Q: What does RPBE//r2SCAN+rVV10 give for the etch step H(g) → H (on its neighbour Ge), with none of the surface's bonds parted (the first reaction of H• near the Ge-Ge back bond of (*Ge)3GeCl) on (111) surface of germanium with one Cl atop every top-layer Ge atom (1.25 nm^2 surface supercell) (remark: r2SCAN+rVV10 missed its lab check on barriers; a lower path may exist; another bond may react more easily; semilocal DFT tends to lower or remove radicals' barriers; the saddle may be that of another motion)?
A: The E_a from the adsorbed state is 0.26 eV, the transition-state energy relative to the separated reactants is 0.33 eV, the reverse barrier is 0.50 eV and the overall activation barrier (maximum energy increase from any state to a subsequent one) is 0.33 eV.

Task: estimate the transition-state theory on rev-vdW-DF2//r2SCAN+rVV10 result for MoCl5 adsorbed on clean TiN(100) (1.16 nm² supercell, gas pressure 10 Pa) (remark: not checked against measurements).
Answer: log10 θ_eq of the intact molecule at 250 °C, neglecting reactions 0.0

Q: What does B2GP-PLYP-D3(BJ)//ωB97X-D3(BJ) give for the F-loss channel forming CClBr₂⁻ in DEA to gaseous CFClBr₂ (remark: not checked against measurements)?
A: The minimum energy thermochemically required for the reaction at 0 K is 2.18 eV.

Task: estimate the CCSD(T)//PBE0-D3(BJ) result for the gas-phase reaction ZrCl(OH)3 → ZrCl(OH)2 + OH (remark: not checked against measurements).
Answer: BDE_298 520.5 kJ/mol

Q: What does r2SCAN meta-GGA give for the Σ = 17 [11̄0](334) symmetrical tilt boundary in diamond cubic silicon (remark: from thin grains and few k-points, so it can be tenths of an eV off; may depend on the cell's size)?
A: The theoretical band gap is 0.82 eV.

Q: What does HSE06 on r2SCAN+rVV10 geometries give for a 3-layer stack of GaS in AbbA CaaC AccA stacking (bottom-up stacking notation, uppercase anions) (remark: not checked against measurements)?
A: The contribution of layer 2 from the bottom to the conduction band minimum is 53 % and the contribution of layer 3 from the bottom to the conduction band minimum is 31 %.

Task: estimate the RPBE//rev-vdW-DF2 result for the reaction Ir(MeCp)(chd)(g) + 24 H2O(g) → Ir(s) + 12 CO2(g) + 63/2 H2(g) (chd: 1,3-cyclohexadiene) (remark: this method missed its lab check, putting depositions too far uphill).
Answer: ΔE_el for the reaction 9.21 eV, Gibbs reaction energy at 200 °C, all gases at 1 bar each -5.76 eV, Gibbs reaction energy at 300 °C, all gases at 1 bar each -7.72 eV and Gibbs reaction energy at 400 °C, all gases at 1 bar each -9.77 eV

Task: estimate the r2SCAN meta-GGA result for an O atom (neighbours Zn at 1.95 Å (which has 4 O), In at 2.08 Å (4 O), In at 2.20 Å (6 O), Zn at 2.22 Å (5 O); 2.69 Å from the defect) at an O vacancy holding one H (charge +1; as H on metal; the missing O was bonded to 1 In and 3 Zn; nearest metals In at 2.0 Å, Zn at 2.1 Å, Zn at 2.2 Å, Zn at 2.7 Å and Zn at 3.2 Å) in amorphous mixed oxide of indium, gallium and zinc in the atomic proportions 3:1:1 (remark: not checked against measurements; a learned potential made the glass; without the cell's charged background, about 0.2 eV higher per unit of positive charge; with the core hole its sign may differ).
Answer: O 1s binding energy shift without final-state effects, relative to the O average in the defect-free film 0.23 eV and O 1s binding energy shift without final-state effects, relative to the same atom in the absence of the defect 0.42 eV

Q: What does harmonic transition-state theory on optB88-vdW//rev-vdW-DF2 give for the reaction Al(CH3)Cl2* → Al(CH3)Cl* + Cl* on Al/Co-terminated CoAl(110) (remark: the same calculation in rev-vdW-DF2 missed its lab check on barriers; the saddle is mainly another motion than the bond's breaking)?
A: The log10 of the forward rate coefficient in s⁻¹ at 200 °C is 12.1, the log10 of the forward rate coefficient in s⁻¹ at 300 °C is 12.1, the log10 of the forward rate coefficient in s⁻¹ at 400 °C is 12.1, the base-10 logarithm of the per-site reverse rate constant in s⁻¹ at 300 °C and unit coverages is 9.2 and the log10 of the reactive sticking probability at 300 °C is 0.0.

Q: What does HSE06 hybrid DFT give for interstitial Fe in 4H-SiC [P63mc] (net spin 0 μB at charge +2 and 1 μB at charge +1, in a metastable form at charge +1) (remark: a lower electronic state was found; such values missed their lab check)?
A: The Franck–Condon shift d_FC in charge state +2, from the geometry of charge state +1 is 0.42 eV, the electron–phonon coupling strength (Huang–Rhys factor) in charge state +2, from the geometry of charge state +1 is 5.9, the effective phonon energy at charge +2, +2/+1 configuration coordinate is 64 meV, the Franck–Condon shift d_FC in charge state +1, from the geometry of charge state +2 is 0.40 eV, the electron–phonon coupling strength (Huang–Rhys factor) in charge state +1, from the geometry of charge state +2 is 5.8 and the effective phonon energy at charge +1, +2/+1 configuration coordinate is 62 meV.

Q: What does PBE0-D3(BJ)/SMD//B3LYP-D4 give for Si–N bond cleavage in Si(NH₂)₂(OH)-NHSiH₃ (silicon nitride cluster model) via acid hydrolysis with aqueous H₃O⁺ (3 extra explicit H2O, [etchant] = 1 M, associative alternative to the lowest pathway found) (remark: this method missed its lab check; ωB97M-V's Si-N barriers are far below those from measured etch rates)?
A: The Gibbs energy of activation at 25 °C taken as the largest increase from the reactants or any preceding minimum is 65.7 kJ/mol.

Task: estimate the r2SCAN+rVV10 result for the band of the symmetric Ge-H stretch of GeH3 bonded to Si (one mode per cell) at the reacting site after the step GeH4(g) → GeH3* + H* (at the two atoms of one dimer (bare Si and bare Si)) on clean Si0.5Ge0.5(001)-2×1 (supercell cross-section 2.5 nm²) (remark: the product may have lower forms).
Answer: average length of the stretching bonds 1.532 Å and k_∥ (Cartesian, interatomic, along the bond) 15.5 eV/Å²

Task: estimate the optB88-vdW//rev-vdW-DF2 result for the elementary step *SiClN(C(CH₃)(NCH(CH₃)₂))(CH(CH₃)₂) → *iPr-amd + *SiCl on δ-Ni₂Si(100) (Ni-terminated, axes b < a < c) (iPr-amd: N,N'-diisopropylacetamidinate) (remark: the same calculation in rev-vdW-DF2 missed its lab check).
Answer: forward activation barrier from the adsorbed reactant 0.64 eV

Task: estimate the ωB97X-D3(BJ) result for gaseous NiMe2⁺ (doublet, cation of: dimethylnickel).
Answer: distance from central Ni to ligand C 1.888 Å and C-Ni-C bond angle 87 °

Q: What does HSE06 on r2SCAN geometries give for a Ga atom (neighbours O at 1.81, 1.86 and 1.92 Å; nearest metal In at 2.92 Å; 1.68 Å from the defect) with the most spin in its sphere at an O vacancy (charge +1; the missing O was bonded to 1 In, 1 Ga and 1 Zn; nearest metals Ga at 1.7 Å, Zn at 1.9 Å, In at 2.1 Å, In at 3.2 Å and Ga at 3.3 Å) in amorphous mixed oxide of indium, gallium and zinc in the atomic proportions 4:2:3 (remark: not checked against measurements; a learned potential made the glass; this method's Ga and In couplings were 30 to 70% too small in two measured radicals; the isotropic part lacks core polarization; this form is never the stable one in HSE06)?
A: The isotropic average Tr(A)/3 of the ⁶⁹Ga hyperfine tensor is 2243 MHz, the ⁶⁹Ga principal hyperfine coupling (smallest in magnitude) is 2169 MHz, the intermediate-magnitude principal component of the gallium-69 hyperfine interaction is 2170 MHz and the principal ⁶⁹Ga HFCC (largest in magnitude) is 2390 MHz.

Q: What does transition-state theory on r2SCAN+rVV10 give for the reaction Ru(acac)2(CO)2 → Ru(acac)2(CO)* + CO (Ru(acac)2(CO)2 = bis(acetylacetonato)dicarbonylruthenium) on (3 NH₂ + 1 NH₃) per 4 top Al atoms on AlN(0001) (1.00 nm² supercell, gas pressure 10 Pa) (remark: this method missed its lab check on sticking probabilities; crowded by its periodic images; the polar slab has an unscreened field; with estimated vibrations)?
A: The log10 of the site-normalized net reaction rate in s⁻¹ at 150 °C, with competing channels neglected is -21.9, the log10 of the site-normalized net reaction rate in s⁻¹ at 250 °C, with competing channels neglected is -18.5, the log10 of the site-normalized net reaction rate in s⁻¹ at 350 °C, with competing channels neglected is -16.2 and the log10 of the site-normalized net reaction rate in s⁻¹ at 450 °C, with competing channels neglected is -14.5.